* Ge-I, complex formed by a single vacancy and Sb on a lattice site (V_Ge–Sb_Ge), at the measured lattice, charge -2, spin 1/2, about Cs symmetry, nucleus: Ge with 4 Ge at 2.45 to 2.49 Å, 4.3 Å from the atom with the most spin, mean of 2 alike: DD-PBE0 on HSE06 geometries (remark: probably depends on the cell's size; the isotropic part lacks core polarization) ⁷³Ge Fermi contact hyperfine interaction -6.12 MHz, ⁷³Ge axial hyperfine parameter b (defined by A∥ = a + 2b) -1.88 MHz
* boundary diffusion of Cl along the Σ13 (510)[001] symmetric tilt GB in body-centered cubic Mo: DFT (r2SCAN) (remark: this method missed its lab check) excess energy of Cl on a substitutional site over the most favorable Cl configuration there 0.00 eV, interstitial or interstitialcy Cl defect energy, with the most stable Cl state there as zero 0.23 eV
* amorphous In-Ga-Zn-O (In:Ga:Zn = 5:1:6), In atom (bonded to 5 O; 3.91 Å from the defect) at an O vacancy holding one H (charge -1; as H on metal; the missing O was bonded to 2 In and 2 Zn; nearest metals Zn at 2.0 Å, In at 2.0 Å, Zn at 2.2 Å, In at 2.4 Å and Zn at 3.1 Å): DFT (r2SCAN) (remark: such values missed their lab check, which had only other elements; a learned potential made the glass; it may ionize in a larger cell; metals trap two of the electrons, and in HSE06 such forms are almost never as stable as charge +1) indium-115 quadrupolar coupling C_Q -123 MHz, quadrupolar asymmetry parameter η_Q 0.67
* β-Si₃N₄ (space group P6₃/m), substitutional Os impurity at the Si site (Os_Si), charge +2, spin 1, about Cs symmetry, nucleus: Si with 4 N at 1.71 to 1.80 Å, 3.26 Å from the atom with the most spin, mean of 2 alike: DD-PBE0 on HSE06 geometries (remark: the ground state is unsure) local spin population from Voronoi analysis 0.011 electrons
* hydroxylated α-cristobalite SiO₂(101) (single silanols, 4.9 OH/nm²), loss peak (mostly the Si-O stretch of O bonded to Mo and Si) in the infrared difference spectrum (after less before, reacting groups only, field normal to the surface, 20 cm-1 line width) of the step O-Mo(NMe2)3* → O-MoH(NMe2)2* + MeN=CH2 (earlier: Mo(NMe2)4 binds at O-H and loses NMe2 as HNMe2), cell area 1.6 nm²: r²SCAN+rVV10 (remark: such values missed their lab check in r2SCAN+rVV10; the product may have lower forms) ν̃_harm 1058 cm^-1
* wurtzite BeO, complex formed by a H interstitial defect and an O-site vacancy (Hᵢ–V_O), q = +1: DFT (r2SCAN) (remark: the H fills the vacancy) average Bader charge of 3 Be atoms 1.8 Å from the defect center 1.71 e, Bader partial charge q on one beryllium atom lying 1.9 Å from the defect center 1.71 e, average Bader charge of 11 O atoms 2.7 Å from the defect center -1.73 e
* monoclinic HfO₂, complex formed by an O self-interstitial and a substitutional Nb impurity at the Hf site (Oᵢ–Nb_Hf), charge 0, spin 1/2, about C1 symmetry, nucleus: O with 3 Hf at 2.04 to 2.16 Å, 2.55 Å from the atom with the most spin: hybrid DFT (HSE06) (remark: this charge is never the stable one) smallest-magnitude principal value of the ¹⁷O hyperfine tensor -2.09 MHz, principal component of A(¹⁷O) with the second-largest magnitude -2.14 MHz, principal component of A(¹⁷O) with the largest absolute value -18.1 MHz, core-polarization contribution to the ¹⁷O isotropic hyperfine coupling constant 4.21 MHz
* Si₃H₈* → SiH₃SiHSiH₃* + H* on Si/Ti-terminated Ti₅Si₃(0001): harmonic transition-state theory on r²SCAN+rVV10//rev-vdW-DF2 (remark: the same calculation in rev-vdW-DF2 missed its lab check on barriers; run without spin, with rev-vdW-DF2's change with spin added; the program warned about an electronic state; it probably has a faster way to split) log10 k_f(200 °C) in s⁻¹ 10.0, log10 k_f(300 °C) in s⁻¹ 10.5, log10 k_f(400 °C) in s⁻¹ 10.9, 300 °C reverse rate constant per site at unit coverages, log10(k/s⁻¹) -4.1, log10 of the probability of reaction per surface impingement from the gas at 300 °C 0.0
* Mo_6/h-La₂O₃(0001) (bare), minimum-energy configuration found, non-reacted with the surface: DFT-PBEsol (remark: the same calculation in r2SCAN+rVV10 missed its lab check; a cluster reacted with the surface in this method; the flat form isn't level) average adatom–adatom binding energy per atom of the cluster, isolated-adatom reference (positive = attractive) 3.60 eV, single-atom removal energy, referenced to an isolated adatom on the surface 4.80 eV, energy per atom relative to the bulk metal 2.38 eV, cluster binding energy per atom with respect to atoms in vacuum (> 0 if bound) 4.74 eV, E_4 + E_2 − E_N (adsorbed clusters, N the total number of atoms) 3.84 eV, E_3 + E_3 − E_N (adsorbed clusters, N the total number of atoms) 4.24 eV
* amorphous In-Ga-Zn-O (In:Ga:Zn = 4:1:1), O atom (neighbours Zn at 1.96 Å (which has 4 O), In at 2.11 Å (5 O), In at 2.15 Å (4 O), In at 2.40 Å (5 O); 2.64 Å from the defect) at an O vacancy holding two H (charge 0; as two H on metals; the missing O was bonded to 3 In and 1 Zn; nearest metals In at 2.2 Å, Zn at 2.2 Å, In at 2.3 Å, In at 2.5 Å and Ga at 3.2 Å): DFT (r2SCAN) (remark: such values missed their lab check; a learned potential made the glass) ¹⁷O quadrupolar coupling constant C_Q 2.57 MHz, quadrupolar asymmetry parameter η_Q 0.60
* the reaction CH2CCH* → CHCCH* + H* on Ir(100): harmonic transition-state theory on rev-vdW-DF2 (remark: this method missed its lab check on barriers) log10 k_f(200 °C) in s⁻¹ 1.9, log10 k_f(300 °C) in s⁻¹ 3.9, log10 k_f(400 °C) in s⁻¹ 5.3, 300 °C reverse rate constant per site at unit coverages, log10(k/s⁻¹) 5.1
* N₂H₄* decomposition to 2 NH₂* on the (111) surface of rhodium already carrying 1.3 cyclopentadienyl (Cp) groups per square nanometer, surface cell area 1.57 nm²: rev-vdW-DF2 (remark: this method missed its lab check on clean surfaces' barriers; any barrier to entering the layer is left out) apparent activation energy relative to the gas-phase reactant -0.96 eV
* hydroxyl-covered (0001) face of alpha-Al₂O₃ with 15.3 bridged OH groups/nm², band of the O-H stretch of weakly hydrogen-bonded OH bonded to two Al (the higher in wavenumber of 2 such; 2 modes per cell) at the reacting site after the step Ru(chd)(CO)3 → Ru(chd)(CO)2* + CO (chd = 1,3-cyclohexadiene), cell area 1.4 nm²: DFT-PBEsol (remark: such values missed their lab check in r2SCAN+rVV10; the product may have lower forms) intensity-weighted mean harmonic frequency 3715 cm^-1
* CH₃CHCHC(CH₃)O adsorbate on NiAl(100), Al-terminated: rev-vdW-DF2 shortest C–Al bond length between adsorbate and surface 2.04 Å, shortest O–Al bond length between adsorbate and surface 1.82 Å, max. C-C bond length (adsorbate) 1.53 Å, C–O bond length in the adsorbate 1.33 Å
* 1L Al₂S₂Se (α-In₂Se₃ prototype, bottom→top S-Al-S-Al-Se), the polar form is the one with its fourfold metal below, lowest form kept from a search in a 1×1 cell, on the polar form's lattice, space group P3m1: r²SCAN+rVV10 (remark: not checked against measurements; only roughly relaxed, and may have returned to the polar or another known form) energy relative to the polar form 4.00 meV per 5-atom cell, magnitude of the potential step across it 2.15 V, thickness between the outermost atomic planes 5.90 Å
* a-In₂O₃, O atom (bonded to 3 In; 3.79 Å from the defect) at an O vacancy (charge 0; the missing O was bonded to 4 In; nearest metals In at 1.7 Å, In at 2.2 Å, In at 2.3 Å, In at 2.6 Å and In at 3.8 Å): HSE06 on r²SCAN geometries (remark: such values missed their lab check; a learned potential made the glass; it may ionize in a larger cell; includes a lasting rearrangement of the glass) ¹⁷O quadrupolar coupling constant C_Q 4.92 MHz